Q: What does r2SCAN meta-GGA give for the (0001) surface of MgNi3 (P63/mmc) (4.1 Å film)?
A: The workfunction is 4.16 eV.

Q: What does DFT (PBEsol) give for an orthorhombic LaNi2SbN(100) slab (Cmcm, orthorhombic) (thickness t = 3.8 Å)?
A: The workfunction is 3.22 eV.

Task: estimate the r2SCAN meta-GGA result for hexagonal Ca4OCl6 (P6_3mc, hexagonal).
Answer: a-axis length 9.055 Å and c 6.850 Å
In experiments on it, a = 9.07, c = 6.86 Å.

Task: estimate the HSE06 hybrid DFT result for orthorhombic Pt5Cu7 (Cmmm, orthorhombic).
Answer: near-Fermi-level density of states (DOS, window half-width ≈ 0.4 eV) 0.448 states/eV per atom

Task: estimate the HSE06 hybrid DFT result for an anti-rutile Ti2N(101) slab (thickness t = 5.1 Å) (remark: doubtful: it includes the strain energy of another functional's geometry).
Answer: specific surface energy 2.65 J m⁻²

Task: estimate the SevenNet-0 (machine-learned potential) result for cubic K2MnH6 (Fm-3m, cubic).
Answer: Voigt–Reuss–Hill shear modulus 6.10 GPa, aggregate Young's modulus Y (VRH) 16.46 GPa, second-order elastic constant C11 28.19 GPa, second-order elastic constant C12 13.11 GPa, second-order elastic constant C44 5.30 GPa and νH 0.349

Task: estimate the r2SCAN meta-GGA result for a monoclinic Ba2SiO4(010) slab (P2_1/m, monoclinic) (thickness t = 8.5 Å).
Answer: IP 5.45 eV

Q: What does r²SCAN+SOC give for a Hg-on-Ga substitution (Hg_Ga) (14-fold site) in tetragonal Ir3PtGa4 (P4/mmm, tetragonal) (site fraction 1/16)?
A: The near-Fermi-level density of states (DOS, window half-width ≈ 0.4 eV) is 0.260 states/eV per atom.

Q: What does HSE06 hybrid DFT give for cubic AgZn4In (F-43m, cubic) (remark: doubtful)?
A: The near-Fermi-level density of states (DOS, window half-width ≈ 0.4 eV) is 0.300 states/eV per atom.

Q: What does r²SCAN+rVV10 give for a monoclinic Sc2Au2Zn3(100) slab (C2/m, monoclinic) (thickness t = 13.2 Å)?
A: The near-Fermi-level density of states (DOS, window half-width ≈ 0.2 eV) is 0.571 states/eV per atom.

Task: estimate the MS0 result for Nb substituting for Ta (site 1 of 2) in Ta3AlB8 (P6/mmm) (1 in 12) (remark: doubtful: it includes the strain energy of another functional's geometry).
Answer: substitutional energy -0.37 eV

Task: estimate the HSE06 hybrid DFT result for an orthorhombic Y3Zn2Al3(010) slab (Cmcm, orthorhombic) (thickness t = 10.5 Å) (remark: doubtful: it includes the strain energy of another functional's geometry).
Answer: specific surface energy 1.02 J m⁻²

Q: What does HSE06 hybrid DFT give for an orthorhombic Mg2Cd2HgTe5(100) slab (Imm2, orthorhombic) (thickness t = 6.9 Å)?
A: The theoretical smallest direct gap is 2.456 eV.

Q: What does PBEsol+SOC give for tetragonal CsFeF4 (P4/nmm, tetragonal) (remark: not the ground state)?
A: The maximum site-projected spin moment is 4.173 Bohr magnetons and the magnitude of the largest atomic orbital magnetic moment is 0.012 Bohr magnetons.

Task: estimate the r2SCAN meta-GGA result for a Hf-on-Zn substitution (Hf_Zn) in stannite Cu2ZnGeSe4 (I-42m, tetragonal) (site fraction 1/4).
Answer: a-axis length 5.653 Å, c 11.23 Å, average distance from the impurity site to the 4 nearest atoms 2.523 Å and ΔV_atom/V_atom 2.991 %

Q: What does r2SCAN meta-GGA give for a hexagonal CaCuSb(11-20) slab (P6_3/mmc, hexagonal) (thickness t = 6.6 Å)?
A: The theoretical smallest direct gap is 0.736 eV.

Q: What does DFT (PBEsol) give for a cubic TaRu2Fe(110) slab (Fm-3m, cubic) (thickness t = 8.6 Å)?
A: The near-Fermi-level density of states (DOS, window half-width ≈ 0.2 eV) is 0.896 states/eV per atom, the DOS spin polarization near EF is -11.28 % and the maximum site-projected spin moment is 3.007 Bohr magnetons.

Task: estimate the rMS-RPBEl result for a (010) film of RuPdO4 (about 10 Å thick ({110} on the underlying tetragonal axes), with S for the outermost O).
Answer: near-Fermi-level density of states (DOS, window half-width ≈ 0.2 eV) 0.802 states/eV per atom

Q: What does PET-OMat-S (machine-learned potential) give for hexagonal Zr6FeAs2 (P-62m, hexagonal)?
A: The Voigt–Reuss–Hill shear modulus is 59.30 GPa, the aggregate Young's modulus Y (VRH) is 152.1 GPa, the second-order elastic constant C11 is 192.4 GPa, the second-order elastic constant C12 is 76.39 GPa, the second-order elastic constant C13 is 84.28 GPa and the second-order elastic constant C33 is 174.3 GPa.

Q: What does DFT (PBEsol) give for monoclinic ZrTaW2C4 (P2_1/m, monoclinic)?
A: The ΔEf is -0.37 eV/atom.

Q: What does r2SCAN meta-GGA give for a neutral O interstitial in TlCuBiCl6 (C2) (27-atom cell)?
A: The net spin magnetization integrated over the cell is 3 Bohr magnetons and the maximum site-projected spin moment is 0.588 Bohr magnetons.

Task: estimate the DFT (PBEsol) result for In5PAs2Sb2 (Imm2).
Answer: Debye temperature from elastic constants 225.6 K

Task: estimate the r2SCAN meta-GGA result for tetragonal KAg2VO4 (I-42m, tetragonal).
Answer: a-axis length 5.868 Å and c 7.056 Å

Q: What does DFT (PBEsol) give for hexagonal Hf6CrSn2 (P-62m, hexagonal)?
A: The near-Fermi-level density of states (DOS, window half-width ≈ 0.4 eV) is 0.865 states/eV per atom.